Compound	Symmetry	Functional	Result
rhombohedral TaW2B6	R-3m	LDA	near-Fermi-level density of states (DOS, window half-width ≈ 0.2 eV) 0.305 states/eV per atom
tetragonal Ti3Te2	I4/mmm	rVV10	near-Fermi-level density of states (DOS, window half-width ≈ 0.2 eV) 0.904 states/eV per atom; polycrystalline shear modulus in the Voigt-Reuss-Hill approximation 29.89 GPa; aggregate Young's modulus Y (VRH) 74.83 GPa; elastic constant C11 142.5 GPa; elastic constant C12 61.27 GPa; elastic constant C13 14.01 GPa